## Na2NiHfO4 (P2/m)
r²SCAN+U results
bulk modulus: 116 GPa

## (01-18) Mg2HfTiN4 surface (R-3m)
r2SCAN results
ionization energy: 4.2 eV

## LaPr4Ga (P-3m1)
PBEsol results
volume: 32 Å³ per atom

## MgSi3P2 (I-4m2)
r2SCAN results
shear modulus: 45 GPa
Young's modulus: 114 GPa